| Formula | Case | Method | Remark | Position of the vertical 0 → -1 level above the top of the valence band of Si$_{0.75}$Ge$_{0.25}$ [eV] | Franck-Condon relaxation energy in charge state -1 after the vertical transition from 0 [eV] | Total mass-weighted displacement, 0/-1 [amu^½ Å] |
|---|---|---|---|---|---|---|
| interstitial H near the interface of SiO2 on Si0.75Ge0.25(110) strained to Si | 0.2 Å into the Si0.75Ge0.25 from interface 1, bonded to 1 Si at charge +1, bonded to 1 Si at charge -1 | HSE06 | one site in one model; a metastable level; its rebonding leaves an atom further out short of a bond; its depth differs with its charge; this method missed its lab check; includes rebonding | 1.29 | 0.98 | 11.3 |